Calculated properties

Q: What does rev-vdW-DF2 give for Nb2Sn3SSe9 (space group P3m1)?
A: The heat of formation is -0.51 eV atom⁻¹.

Q: What does mBEEF give for TaMo2S3Se3 (space group Cm)?
A: The near-Fermi-level density of states (DOS, window half-width ≈ 0.2 eV) is 0.209 states/eV per atom.

Task: estimate the r2SCAN+D3(BJ) result for ScBi3Se4Te2 (space group Cm) (remark: doubtful: it includes the strain energy of another functional's geometry).
Answer: heat of formation -0.70 eV atom⁻¹

Q: What does DFT-LDA give for strontium astatide (SrAt2) (space group P-3m1)?
A: The electron effective mass m* is 0.21 m₀.

Q: What does rMS-RPBEl give for Fe2Al3 (space group I4/mmm) (remark: doubtful)?
A: The near-Fermi-level density of states (DOS, window half-width ≈ 0.2 eV) is 0.837 states/eV per atom.

Q: What does optB86b-vdW give for stannite copper zinc germanium sulfide (remark: doubtful: it includes the strain energy of another functional's geometry)?
A: The heat of formation is -0.54 eV atom⁻¹.

Q: What does evGW0@PBEsol give for Ga3Al4P6As (space group R3m)?
A: The calculated electronic band gap is 1.72 eV.

Task: estimate the DFT-LDA result for MgHgZnTe3 (space group Imm2).
Answer: calculated electronic band gap 0.48 eV

Q: What does DFT (PBEsol) give for cubic Laves phase UMn2 (remark: doubtful)?
A: The unit-cell edge length a is 6.913 Å, the ρ is 13.99 g cm⁻³ and the mean nearest-neighbour (NN) spacing is 2.585 Å.
In experiments on UMn2 (Fd-3m), a = 7.163 Å (C15, X-ray diffraction) and the density is 12.57 g/cm³ (C15).

Q: What does r2SCAN meta-GGA give for SrNiPt3S5O3 (space group Cm)?
A: The mean atomic volume is 20.0 Å³ per atom.

Task: estimate the HSE06 hybrid DFT result for Y3P2Bi (space group P-3m1) (at 1 GPa).
Answer: near-Fermi-level density of states (DOS, window half-width ≈ 0.4 eV) 0.171 states/eV per atom

Task: estimate the DFT-LDA result for LiHfPd2 (space group Fm-3m) (with the lattice vectors of MgHfPd2).
Answer: near-Fermi-level density of states (DOS, window half-width ≈ 0.2 eV) 0.611 states/eV per atom, average electron speed at the Fermi level 5.811 10⁵ m/s, Hill-averaged shear modulus GH 14.67 GPa, E_VRH 42.06 GPa, stiffness matrix element C11 110.7 GPa and stiffness matrix element C12 101.7 GPa

Q: What does r2SCAN+rVV10 give for Ba2MnGa2O6 (space group R-3m)?
A: The calculated electronic band gap is 0.31 eV.

Task: estimate the DFT (PBEsol) result for La2C2As4ClF (space group Pm).
Answer: heat of formation -0.56 eV atom⁻¹

Q: What does r2SCAN meta-GGA give for Rh2CoGe (space group I4/mmm) (remark: doubtful: it relaxed to a cell whose proportions differ from the given one's by over 8%)?
A: The magnetic moment is 0.70 μB/atom.

Task: estimate the DFT-LDA result for CoNiPt2 (space group P-6m2) (on the lattice of CoNiCu2).
Answer: magnetic moment 0.69 μB/atom

Q: What does r2SCAN+D3(BJ) give for TiMo3Se6Te2 (space group Imm2)?
A: The calculated electronic band gap is 0.00 eV.

Q: What does HSE06 hybrid DFT give for cubic ScPb2TaO6 (space group Fm-3m)?
A: The calculated electronic band gap is 3.67 eV.

Task: estimate the WC result for CdHgZn2Te4 (space group Pm).
Answer: mean atomic volume 30.8 Å³ per atom

Task: estimate the HSE06 hybrid DFT result for CdBe2S3 (space group Cc) (with the lattice vectors of MgBe2S3).
Answer: calculated electronic band gap 3.95 eV

Task: estimate the evGW@r2SCAN result for cinnabar-type mercury selenide.
Answer: calculated electronic band gap 1.71 eV
Experiment gives HgSe (F-43m) a band gap of 0.0 eV (zero-gap material).

Q: What does PET-OMat-S (machine-learned potential) give for IrRhPb4 (space group P4/mmm)?
A: The heat of formation is 0.08 eV atom⁻¹.

Q: What does DFT-LDA give for Ti3Sn (space group Pm-3m) (-1.6% equibiaxial strain in (001)) (remark: doubtful: the average over energy may be far from the value at the Fermi level itself, and can even change the other way)?
A: The near-Fermi-level density of states (DOS, window half-width ≈ 0.2 eV) is 1.386 states/eV per atom.

Q: What does rMS-RPBEl give for Ta3W2Mo3 (space group Imm2)?
A: The near-Fermi-level density of states (DOS, window half-width ≈ 0.2 eV) is 0.521 states/eV per atom.

Q: What does DFT (PBEsol) give for MgZrZn (space group P4/nmm) (+1.5% [100]/[001] shear strain)?
A: The near-Fermi-level density of states (DOS, window half-width ≈ 0.2 eV) is 0.559 states/eV per atom, the strain energy is 0.794 meV/atom and the shear stress is 0.860 GPa.

Q: What does DFT (PBEsol) give for La3IrNi2Pb3 (space group P-62m) (-0.75% biaxial strain in the (0001) plane)?
A: The near-Fermi-level density of states (DOS, window half-width ≈ 0.2 eV) is 0.495 states/eV per atom, the strain energy is 0.959 meV/atom and the average in-plane normal stress (+ tensile, − compressive) is -0.941 GPa.

Task: estimate the r2SCAN meta-GGA result for Hf3Ta3In2 (space group I4mm).
Answer: stiffness matrix element C33 168.2 GPa, stiffness matrix element C44 93.48 GPa, isotropic Poisson ratio (VRH) 0.294, longitudinal acoustic velocity (polycrystalline average) 4.028 km/s, shear sound speed (polycrystalline) 2.174 km/s and elastic Debye temperature θD 265.1 K

Task: estimate the LDA (VWN) result for Sr2ZrAu3Sb4 (space group P-4m2).
Answer: near-Fermi-level density of states (DOS, window half-width ≈ 0.2 eV) 0.477 states/eV per atom

Q: What does CHGNet 0.3.0 (machine-learned potential) give for RbAlSe2O8 (space group P-3m1) (at 8 GPa)?
A: The mean atomic volume is 13.8 Å³ per atom.

Task: estimate the DFT (PBEsol) result for Sc2NiC4 (space group Ibam).
Answer: near-Fermi-level density of states (DOS, window half-width ≈ 0.4 eV) 0.262 states/eV per atom

Task: estimate the r2SCAN+D3(BJ) result for Ti3C2As (space group P63/mmc) (-3% equibiaxial strain in (10-10)).
Answer: near-Fermi-level density of states (DOS, window half-width ≈ 0.4 eV) 0.351 states/eV per atom, strain energy 24.45 meV/atom and average in-plane normal stress (+ tensile, − compressive) -12.19 GPa

Q: What does PET-MAD-S 1.6 (machine-learned potential) give for RbLiAg2Te2 (space group P-3m1)?
A: The stiffness matrix element C11 is 47.80 GPa, the stiffness matrix element C12 is 27.64 GPa, the stiffness matrix element C13 is 13.33 GPa, the stiffness matrix element C33 is 41.05 GPa and the stiffness matrix element C44 is -16.68 GPa.